DFT results

At the r2SCAN+SOC level, a neutral Ru-on-La antisite in La2RuPd [Fm-3m] (32-atom cell, from the pure elements) (remark: doubtful) shows a formation enthalpy of 2.46 eV.
At the r2SCAN level, a neutral cobalt vacancy (V_Co) in inverse Heusler Fe2CoSi [F-43m, #216] (32-atom cell, from the pure elements) shows a formation enthalpy of 1.78 eV.
According to HSE06, a neutral silicon vacancy (V_Si) (next to 6 Ni and 3 Ti) in TiNiSi [P-62m, #189] (27-atom cell, from the pure elements) (remark: doubtful: it includes the strain energy of another functional's geometry) has a formation enthalpy of 2.81 eV.
According to PET-OMat-S (machine-learned potential), a neutral interstitial argon atom (Ar_i) in Mg15Sb [P-6m2, #187] (48-atom cell, Sb-rich) has a formation enthalpy of 2.75 eV.
According to r2SCAN+SOC, a neutral titanium vacancy (V_Ti) (site 1 of 3) in Hf2Ti3Al2C3 [R3m, #160] (40-atom cell, from the pure elements) (remark: doubtful: it includes the strain energy of another functional's geometry) has a formation enthalpy of 6.13 eV.
At the PET-MAD-S 1.6 (machine-learned potential) level, a neutral titanium vacancy (V_Ti) (site 1 of 2) in ZnPbTi4N2 [P-6m2, #187] (32-atom cell, from the pure elements) (remark: doubtful: it includes the strain energy of another functional's geometry) shows a formation enthalpy of 3.30 eV.
At the r2SCAN+D4 level, a neutral arsenic-on-indium antisite (As_In) in InGa2As3 [Pmm2, #25] (24-atom cell, from the pure elements) (remark: doubtful: it includes the strain energy of another functional's geometry) shows a formation enthalpy of 2.06 eV.
According to r2SCAN, a neutral Ni-on-Pd antisite (next to 2 Co, 4 Fe, 4 Ni and 2 Pd) in Fe3CoPd2Ni6 [Pm] (24-atom cell, from the pure elements) has a formation enthalpy of -0.08 eV.
According to r2SCAN, a neutral palladium vacancy (V_Pd) (site 6 of 7) in Pt3Pd13 [Amm2, #38] (32-atom cell, Pt-rich) has a formation enthalpy of 1.07 eV.
According to r2SCAN+D3(BJ)-ATM+SOC, a neutral palladium-on-indium antisite (Pd_In) (site 3 of 3) in PdIn6 [P4/mmm, #123] (28-atom cell, Pd-rich) (remark: doubtful: it includes the strain energy of another functional's geometry) has a formation enthalpy of -0.70 eV.
At the HSE06 level, a neutral germanium vacancy (V_Ge) in Sc4GeAsTe2 [P2/m, #10] (32-atom cell, from the pure elements) (remark: doubtful: it includes the strain energy of another functional's geometry) shows a formation enthalpy of 3.18 eV.
According to HSE06, a neutral interstitial oxygen atom (O_i) in ordered Zr0.25Ti0.75Au [P4mm, #99] (32-atom cell, from the pure elements) (remark: doubtful: it includes the strain energy of another functional's geometry) has a formation enthalpy of -4.53 eV.
According to PET-OMAD-S (machine-learned potential), a neutral N interstitial in Ga3B3NAs5 [P2] (24-atom cell, from the pure elements) has a formation enthalpy of 0.38 eV.
According to r2SCAN+rVV10, a neutral nitrogen vacancy (V_N) (site 4 of 5) in Ga8N7P [Cm, #8] (32-atom cell, from the pure elements) has a formation enthalpy of 3.25 eV.
According to HSE06, a neutral oxygen vacancy (V_O) (next to 2 Ga and 1 Ta) in GaTaO4 [Pnc2, #30] (24-atom cell, from the pure elements) has a formation enthalpy of 5.13 eV.
According to r2SCAN, a neutral interstitial helium atom (He_i) in La3YSb4 [Cmmm, #65] (32-atom cell, from the pure elements) has a formation enthalpy of 1.18 eV.
According to r2SCAN, a neutral aluminum-on-yttrium antisite (Al_Y) (next to 6 O) in YAlCO [R-3m, #166] (32-atom cell, from the pure elements) has a formation enthalpy of 2.68 eV.
At the HSE06+D3(BJ) level, a neutral tellurium vacancy (V_Te) (next to 3 Sb) in ScSbSeTe2 [C2/m, #12] (30-atom cell, from the pure elements) (remark: doubtful: it includes the strain energy of another functional's geometry) shows a formation enthalpy of 1.96 eV.
At the SCAN+rVV10 level, a neutral scandium vacancy (V_Sc) in YSc2RhAl3Si2 [Amm2, #38] (36-atom cell, from the pure elements) (remark: doubtful: it includes the strain energy of another functional's geometry) shows a formation enthalpy of 3.43 eV.
According to r2SCAN, a neutral Ga-on-Al antisite (next to 1 As and 5 P) in GaAl6P3As4 [P-1] (28-atom cell, from the pure elements) has a formation enthalpy of 0.66 eV.
According to PET-OMAD-S (machine-learned potential), a neutral zirconium vacancy (V_Zr) in Zr6Ti12O [R-3m, #166] (38-atom cell, from the pure elements) has a formation enthalpy of 2.08 eV.
At the r2SCAN+rVV10 level, a neutral oxygen vacancy (V_O) (next to 3 Al and 1 Mg) in Mg2GaAl3O8 [R3m, #160] (56-atom cell, from the pure elements) (remark: doubtful: it includes the strain energy of another functional's geometry) shows a formation enthalpy of 7.31 eV.
According to r2SCAN+SOC, a neutral Pd vacancy (site 1 of 5) in MgZr3Pd12 [P4/mmm] (32-atom cell, from the pure elements) (remark: doubtful: it includes the strain energy of another functional's geometry) has a formation enthalpy of 1.73 eV.
At the PET-OMat-S (machine-learned potential) level, a neutral selenium-on-tungsten antisite (Se_W) (site 2 of 3) in TaW3S5Se3 [Cm, #8] (24-atom cell, from the pure elements) (remark: doubtful: it includes the strain energy of another functional's geometry) shows a formation enthalpy of 4.73 eV.
At the PBEsol level, a neutral Al vacancy (14-fold site) in Ti2Co4Al3 [P-3m1] (36-atom cell, from the pure elements) shows a formation enthalpy of 1.64 eV.
At the MS-PBEl level, a neutral arsenic vacancy (V_As) in Sc3AsTe3 [P21/m, #11] (28-atom cell, from the pure elements) (remark: doubtful: it includes the strain energy of another functional's geometry) shows a formation enthalpy of 3.55 eV.
At the MACE-MPA-0 (machine-learned potential) level, a neutral titanium vacancy (V_Ti) in HfTi3Ni4Si4 [P-43m, #215] (24-atom cell, from the pure elements) shows a formation enthalpy of 3.33 eV.
At the r2SCAN level, a neutral boron-on-gallium antisite (B_Ga) (site 1 of 3) in Ga3Al2BAs6 [P3m1, #156] (48-atom cell, from the pure elements) shows a formation enthalpy of 1.61 eV.
At the r2SCAN level, a neutral indium-on-silver antisite (In_Ag) in Ca2AgIn [Fm-3m, #225] (32-atom cell, from the pure elements) shows a formation enthalpy of -0.66 eV.
According to PBEsol, a neutral Ti-on-Ta antisite (next to 12 Co, 2 Ta and 2 Ti) in TiTa2NbCo8 [Pmm2] (24-atom cell, from the pure elements) has a formation enthalpy of -0.25 eV.
At the r2SCAN+rVV10 level, a neutral silicon vacancy (V_Si) (site 4 of 8) in Zr3Ti4NiSi8 [Pm, #6] (32-atom cell, from the pure elements) shows a formation enthalpy of 2.73 eV.
At the HSE06 level, a neutral germanium vacancy (V_Ge) (site 1 of 4) in Ba3Ir4Ge16 [Fmmm, #69] (46-atom cell, from the pure elements) (remark: doubtful: it includes the strain energy of another functional's geometry) shows a formation enthalpy of 0.55 eV.